{"compound": "Al3NiIr2Ti3", "space_group": "P-62m", "system": "(0001) in-plane biaxial strain of +3%", "method": "HSE06 hybrid DFT", "remark": "without LO-TO splitting", "ω_max(Γ) [cm^-1]": 347}
{"compound": "OsLaH6", "space_group": "R-3m", "method": "SCAN+rVV10", "near-Fermi-level density of states (DOS, window half-width ≈ 0.2 eV) [states/eV per atom]": 0.155, "spin polarisation of the electronic states near the Fermi level [%]": -81.14, "highest spin moment of any atom [μB]": 0.882}
{"compound": "Be3CdS4", "space_group": "R3m", "system": "at 0.5 GPa", "method": "r2SCAN meta-GGA", "lattice constant a [Å]": 3.576, "c lattice constant [Å]": 36.23, "ρ [g cm⁻³]": 3.324, "average nearest-neighbor distance ⟨d_NN⟩ [Å]": 2.137, "average distance from the Be site to its 4 nearest neighbors [Å]": 2.149}
{"compound": "Co2N", "space_group": "Pnnm", "system": "[010], [100] shear strain component = +3.6%", "method": "DFT-LDA", "near-Fermi-level density of states (DOS, window half-width ≈ 0.2 eV) [states/eV per atom]": 0.864}
{"compound": "rutile-type CaCl2", "method": "DFT (PBEsol)", "total energy with respect to the Pnnm structure [meV/atom]": 0.730}
{"compound": "Zn3PbSSe3", "space_group": "P3m1", "system": "keeping the CdZn3SSe3 lattice", "method": "HSE06 hybrid DFT", "calculated E_g [eV]": 1.63}
{"compound": "In2CdPt9", "space_group": "P-3m1", "method": "rSCAN", "near-Fermi-level density of states (DOS, window half-width ≈ 0.4 eV) [states/eV per atom]": 0.722}
{"compound": "Na4H3F", "space_group": "I4/mmm", "method": "HSE06 hybrid DFT", "CBM effective mass [m_e]": 0.53}